Calculated properties

With HSE06, we obtain for a N vacancy in melt-quenched amorphous Si3N4 (remark: this method missed its lab check in oxides; a learned potential made the glass) a trap level σ over sites (vertical transition 0 → +1, energies from Ev) of 0.51 eV, a trap level σ over sites (vertical transition 0 → -1, energies from Ev) of 0.53 eV and a trap level σ over sites (vertical transition -1 → 0, energies from Ev) of 0.65 eV.

With HSE06, we obtain for Mn on Sn's site in amorphous ZnSnO3 (remark: this method missed its lab check; a learned potential made the glass) a trap level σ over sites (vertical transition -1 → 0, energies from Ev) of 0.28 eV and a trap level σ over sites (vertical transition -2 → -1, energies from Ev) of 0.15 eV.

Calculations on a Ni atom occupying a Sn site in melt-quenched amorphous SnO2 with HSE06 (remark: this method missed its lab check; a learned potential made the glass; often inside a band) yield a trap level σ over sites (vertical transition -1 → -2, energies from Ev) of 0.39 eV.

Calculations on a Cr atom occupying a Hf site in melt-quenched amorphous HfSiO4 with HSE06 (remark: this method missed its lab check; a learned potential made the glass) yield a trap level σ over sites (vertical transition +2 → +1, energies from Ev) of 0.49 eV, a trap level σ over sites (vertical transition +1 → 0, energies from Ev) of 0.48 eV, a trap level σ over sites (vertical transition 0 → +1, energies from Ev) of 0.27 eV, a trap level σ over sites (vertical transition 0 → -1, energies from Ev) of 0.60 eV, a trap level σ over sites (vertical transition -1 → 0, energies from Ev) of 0.52 eV and a trap level σ over sites (vertical transition -2 → -1, energies from Ev) of 0.79 eV.

With HSE06, we obtain for an interstitial C atom in melt-quenched amorphous TiO2 (remark: this method missed its lab check; a learned potential made the glass; only 2 of 6 sites gave a value) a trap level σ over sites (vertical transition -2 → -1, energies from Ev) of 0.35 eV.

With HSE06, we obtain for a Zn atom occupying a Si site in melt-quenched amorphous SiO2 (remark: this method missed its lab check; a learned potential made the glass; HSE06 spreads holes too much in silica; often inside a band) a trap level σ over sites (vertical transition 0 → -1, energies from Ev) of 0.11 eV.

With HSE06, we obtain for Se on Al's site in amorphous LaAlO3 (remark: this method missed its lab check; a learned potential made the glass; only 3 of 6 sites gave a value) a trap level σ over sites (vertical transition +3 → +2, energies from Ev) of 0.10 eV.

With HSE06, we obtain for an Ag atom occupying a Ta site in melt-quenched amorphous Ta2O5 (remark: this method missed its lab check; a learned potential made the glass; only 3 of 6 sites gave a value) a trap level σ over sites (vertical transition -2 → -3, energies from Ev) of 0.23 eV.